Simulation summary

Crystal; System; Theory; Remark; Absolute IR intensity A per cell (E-field perpendicular to the surface) [km/mol]
α-cristobalite SiO2(101) with 4.9 single silanols per nm²; "band of the rock of CH3 bonded to N (the highest in wavenumber of 3 such; 3 modes per cell) at the reacting site after the step Hf-O-H* + Hf(NMe2)4 → Hf-O-Hf(NMe2)3* + HNMe2 (earlier: HfCl4 binds at O-H and loses Cl as HCl, then H2O replaces the grafted group's Cl with OH, releasing HCl (three times)), 1.6 nm² cell"; r²SCAN+rVV10; "not checked against measurements; the product may have lower forms"; 36
H-terminated Si(100)-(2×1) (one H per dimer atom); band of the rock of CH3 bonded to O (4 modes per cell) at the reacting site after the step Si-H* + SiPh(OMe)3 → Si-SiPh(OMe)2* + MeOH, 1.2 nm² cell; rev-vdW-DF2; "not checked against measurements; the product may have lower forms"; 0.7